DFT results

At the r2SCAN+rVV10 level, YAuTe2 in #58 shows an enthalpy of formation of -1.0 eV per atom.

At the r2SCAN+U level, Ca2CeScO5 in #63 shows an enthalpy of formation of -3.6 eV per atom.

According to DFT (r2SCAN), BaMgPtSi2 in #129 has a magnetization M of 0.0 μ_B/atom.

According to r2SCAN+U+rVV10, FeO(OH)·H2O in Cm has an enthalpy of formation of -1.2 eV per atom. When Fe(OH)3 (phase not stated) is measured, the formation enthalpy is -201.8 kcal/mol (298 K).

At the DFT-PBE level, YScSeS in #156 shows an enthalpy of formation of -1.8 eV per atom.

According to optB86b-vdW, (SeOCl2)(BrCl)2 in #1 has an enthalpy of formation of -0.3 eV per atom.

At the hybrid DFT (HSE06) level, BaCaAsF in #129 shows a theoretical bandgap of 2.2 eV.

At the LAK level, Si-III shows a magnetization M of 0.0 μ_B/atom.

According to DFT (r2SCAN), CuNi2TeO6 in #1 has a crystal density of 6.45 g cm⁻³, a ΔE vs. competing phases of 36 meV atom⁻¹ and a cohesive energy (E_coh) of 4.29 eV per atom.

At the DFT (r2SCAN) level, Cs2CdV2O6Cl2 in #8 shows a crystal density of 3.90 g cm⁻³, a ΔE vs. competing phases of -4 meV atom⁻¹ and a cohesive energy (E_coh) of 4.73 eV per atom.

At the G₀W₀@r2SCAN level, LaEr3S6 in #11 (remark: 4f levels left out) shows a min. Eg^dir (G0W0, r2SCAN start) of 2.33 eV and a minimum direct gap minus fundamental gap from G0W0 on top of r2SCAN of 0.00 eV.

At the DFT (r2SCAN) level, CaLaY3Si3O13 in #173 shows a volume per atom of 13 Å3/atom.